DFT results

crystal  symmetry  system  experimental value  theory  remark  IP [eV]
In3PAs2(110) surface  C222_1  film thickness 17.1 Å  -  HSEsol  -  5.28
ZrO2(100) surface  P4_2/nmc  film thickness 5.4 Å  -  GGA-PBE  -  4.95
LiC  Immm  (010) surface, 4.8 Å film  -  r²SCAN  -  6.23
In2GaP3(010) surface  Imm2  film thickness 12.1 Å  -  WC  -  5.03
ordered Mg0.4Cd0.2Hg0.4S(100) surface  I-4m2  film thickness 4.1 Å  -  HSEsol  doubtful: the cells may differ in a second way, such as a distortion that only some of them made, so their differences needn't come from the stated change  6.19
half-Heusler ScPdSb(110) surface  -  film thickness 8.9 Å  -  HSE  -  3.91
brookite (TiO2)  -  (010) surface plane, film thickness 13.8 Å  TiO2 (phase not stated): ionisation energy 7.3 eV  LDA  -  8.06
HfFeSe  F-43m  (110) surface, 4.1 Å film  -  GGA-PBEsol  doubtful  3.69
ZnAlGaP2I2  -  2D sheet  -  GGA-PBE  doubtful  5.38
Al2BAs3(11-20) surface  P3m1  film thickness 7.7 Å  -  GGA-PBEsol  -  5.20
TiAsI  P3m1  2D sheet, 1L nanosheet  -  LDA+SOC  doubtful  5.48
ordered GeTe0.5Se0.5  Pmc2_1  2D sheet, 3-layer  -  vdW-DF-cx  doubtful  4.17
rutile SnO2(100) surface  -  film thickness 4.8 Å  SnO2 (P42/mnm): ionisation energy 8.6 eV  revPBE  -  7.68
MoTe2  -  2D sheet  -  LDA  -  5.16
ordered AlP0.5As0.5(11-20) surface  R3m  film thickness 7.9 Å  -  HSE  -  6.02
BaSeS(010) surface  Cc  film thickness 7.2 Å  -  PBE+D3  -  3.71